Simulation summary

CdGa₂Se₂S₂ (space group C2, monoclinic) by HSE06 hybrid DFT => calculated band gap 2.79 eV [experiment: CdGa2Se2S2 (phase not stated): band gap = 2.67 eV (300 K, direct, absorption)]